compound	space group	case	theory	remark	formation enthalpy [eV]
ZrPtIn	F-43m	neutral Pt-on-In antisite, 24-atom cell, from the pure elements	PBEsol+SOC	-	0.82
Mo3WS2Te6	No. 6	neutral Te vacancy (V_Te) (site 1 of 6), 24-atom supercell, referenced to the pure elements	OFR2	doubtful: it includes the strain energy of another functional's geometry	2.60